Calculated properties

compound; symmetry; theory; calculated band gap E_g [eV]
Ag2ZnSnS2Se2; Fmm2, orthorhombic; EV93; 0.41